{"compound": "CNC(CH2)NC/Ru(0001)", "method": "RPBE//rev-vdW-DF2", "remark": "the same calculation in rev-vdW-DF2 missed its lab check", "E_form (ref. CH4(g), NH3(g), H2(g)) [eV]": 7.41}